Calculated properties

atomic Al adlayer on Rh(111), A = 1.01 nm² / r²SCAN+rVV10//rev-vdW-DF2 (remark: not checked against measurements; the slab's lower magnetic state isn't used) / adsorbate formation energy averaged over the layer, 1.0 nm⁻², taking Al(s) as the zero of energy for Al -1.08 eV / adsorbate formation energy averaged over the layer, 7.9 nm⁻², taking Al(s) as the zero of energy for Al -1.29 eV / adsorbate formation energy averaged over the layer, 9.9 nm⁻², taking Al(s) as the zero of energy for Al -1.31 eV / adsorbate formation energy averaged over the layer, 11.9 nm⁻², taking Al(s) as the zero of energy for Al -1.30 eV / adsorbate formation energy averaged over the layer, 13.9 nm⁻², taking Al(s) as the zero of energy for Al -1.23 eV / adsorbate formation energy averaged over the layer, 15.9 nm⁻², taking Al(s) as the zero of energy for Al -1.14 eV